Computed values

Task: estimate the PET-OMat-S (machine-learned potential) result for orthorhombic VMnAl2B2 in Amm2, #38 (-1% biaxial strain in the (001) plane).
Answer: strain energy 2.173 meV per atom and mean biaxial stress (tension positive) -3.300 GPa

Q: What does PET-OMAD-S (machine-learned potential) give for NbWO4 in Cmmm (+1.5% uniaxial strain along [100])?
A: The strain energy is 4.843 meV per atom and the axial stress under uniaxial loading (tensile positive) is 9.087 GPa.

Q: What does GGA-PBE give for Mn2SbCd in P-6m2?
A: The V/N is 21.0 Å3/atom.

Q: What does GFN1-xTB (tight binding) give for hexagonal LiC12 in P6/mmm, #191 (-1.2% uniaxial strain along [1-100])?
A: The V/N is 8.4 Å3/atom.

Task: estimate the vdW-DF-C09 result for orthorhombic ordered W0.25Mo0.75S2 in Pmm2, #25.
Answer: hole effective mass mh* harmonically averaged over directions 0.722 m₀

Q: What does GGA-PBE give for kesterite-type CZTS (-2% uniaxial strain along [001])?
A: The theoretical lowest direct bandgap is 0.170 eV.

Q: What does r2SCAN+rVV10 give for hexagonal AgB in P63/mmc, #194?
A: The formation energy from the elements is 0.45 eV per atom.

Q: What does GGA-PBE give for cubic K3MoI6 in Fm-3m, #225 (remark: doubtful)?
A: The electron band mass is 1.36 m₀.

Task: estimate the GGA-PBEsol result for tetragonal ordered SrZr0.5Hf0.5O3 in I4/m, #87.
Answer: V/N 13.6 Å3/atom

Task: estimate the HSE result for α-GeTe in R3m.
Answer: theoretical Eg 0.61 eV
Experiment gives it an optical gap of 0.8 eV (crystalline, approximate absorption edge, probably Burstein-shifted above the true gap).

Task: estimate the MACE-MPA-0 (machine-learned potential) result for orthorhombic ordered Ba0.5Sr0.5ZrO3 in Amm2, #38 (+2.4% biaxial strain in the (100) plane).
Answer: V/N 15.6 Å3/atom

Task: estimate the GGA-PBEsol result for trigonal ordered Sc0.25In0.25Al0.5N in P3m1, #156.
Answer: bulk elastic modulus 165 GPa

Task: estimate the HSE06@PBE result for zinc-blende GaN in F-43m (at 2 GPa).
Answer: theoretical Eg 3.11 eV
Measurements on GaN (zincblende, F-43m) at ambient pressure find a band gap of 3.3 eV (0 K).

Task: estimate the PET-OMAD-S (machine-learned potential) result for monoclinic ordered W0.5Mo0.5Si2 in P2, #3 (remark: without LO-TO splitting).
Answer: highest Γ-point phonon frequency 425 1/cm

Q: What does GGA-PBEsol give for monoclinic ordered GeS0.375Se0.25Te0.375 in C2/m, #12?
A: The V/N is 22.1 Å3/atom.

Q: What does GGA-PBE give for orthorhombic Co3NiB2 in Fmm2, #42 (+1.5% uniaxial strain along [010], other dimensions held)?
A: The density of states N(E) averaged over approximately EF ± 0.2 eV is 1.200 states/eV per atom, the electron spin polarization in an energy window around EF is -52.62 %, the largest local magnetic moment (spin contribution) is 0.899 μ_B, the strain energy is 2.261 meV per atom and the axial stress under uniaxial loading (tensile positive) is 5.806 GPa.